Simulation summary

r²SCAN gives a neutral vanadium vacancy defect (Va_V) (14-fold site) in CrV4 (R-3m, No. 166) (35-atom simulation cell) a density of states N(E) averaged over approximately E_F ± 0.4 eV of 1.310 states/eV per atom.